L21 Pd2TiAl by r²SCAN => net moment 0.00 μB/atom
orthorhombic Rb2MnTe2 (space group No. 72) by r2SCAN+rVV10 => energy of formation -1.08 eV/atom
UCoGa5 (space group P4/mmm) by GGA-PBE => net moment 0.00 μB/atom
rhombohedral SrZrN2 (space group No. 166) by GGA-PBE => density 5.84 g/cm³, energy above competing phases 19 meV/atom, cohesive energy 5.90 eV/atom
FeSe (space group I-4m2) by r2SCAN+rVV10 (remark: the magnetic order is undecided) => largest atomic moment 3.21 μB, magnetisation 0.00 T
tetragonal NbNi4Be2Si2 (space group No. 139) by r²SCAN => density 6.77 g/cm³, energy above competing phases 81 meV/atom, cohesive energy 5.17 eV/atom, states at Fermi level 0.36 per eV per atom
trigonal Al2Hf5S12 (space group No. 164) by HSE => calculated band gap 1.47 eV
cubic TlCu3O4 (space group No. 225) by r2SCAN+rVV10 => net moment 0.00 μB/atom
Cs2NiSnCl6 (space group P-6m2) by r2SCAN+rVV10 => largest atomic moment 1.56 μB, magnetisation 0.00 T, lead of parallel spins over the best other order -9 meV per magnetic atom
orthorhombic BaGd2O4 (space group No. 62) by r²SCAN => largest atomic moment 6.85 μB, magnetisation 0.00 T, lead of parallel spins over the best other order -3 meV per magnetic atom
tetragonal Ca2MgMn2As2O2 (space group No. 139) by r²SCAN => largest atomic moment 3.82 μB, magnetisation 0.00 T, lead of parallel spins over the best other order -530 meV per magnetic atom
triclinic Ni(ClO2)(SeO4) (space group No. 2) by r2SCAN+U => volume 14.3 Å³/atom
monoclinic SrSe7O15 (space group No. 6) by HSE => calculated band gap 4.20 eV
rock-salt KBr (space group No. 225) by r2SCAN+rVV10 => density 2.83 g/cm³, energy above competing phases -303 meV/atom, cohesive energy 3.18 eV/atom; vs experiment: density = 2.75 g/cm³ (cubic, specific gravity), cohesive energy = 2.94 eV per atom (NaCl structure)
tetragonal Mn2PdPt2 (space group No. 107) by GGA-PBE => volume 14.8 Å³/atom
tetragonal EuSO4 (space group No. 88), gap: HSE06, wavelength: 589, thickness: 500 by r2SCAN with independent particles and HSE06's gap, where absorption reaches 1 per μm => photon energy at which absorption reaches 1 per μm 4.44 eV